Al$_2$Ga$_2$As$_3$Sb (R3m, rhombohedral) was studied in DFT-PBEsol, where its formation energy equals -0.30 eV per atom. PbCa$_2$SrTe$_2$Se$_2$ (P2/m, monoclinic) was studied in AM05, where its formation energy equals -1.42 eV per atom. Within DFT-PBEsol, InTi$_3$N$_2$ (P6$_3$/mmc, hexagonal) is found to have a formation energy of -1.45 eV per atom. TaCu$_3$S$_3$Se (R3m, rhombohedral) was studied in r²SCAN+rVV10 (remark: doubtful: it includes the strain energy of another functional's geometry), where its formation energy equals -0.71 eV per atom. Within DFT-HSE06, Sn$_6$SiO$_8$ (F$\bar{4}$3m, cubic) is found to have a formation energy of -1.54 eV per atom. Within PET-MAD-S 1.6 (machine-learned potential), VW$_2$HfC$_4$ (I4/mmm, tetragonal) is found to have a formation energy of -0.32 eV per atom. Within DFT-PBEsol, Li2InGaS4 (I-4) is found to have a formation energy of -1.00 eV per atom. Sr2AuO2Br (R-3m) was studied in WC (remark: doubtful: it includes the strain energy of another functional's geometry), where its formation energy equals -2.16 eV per atom.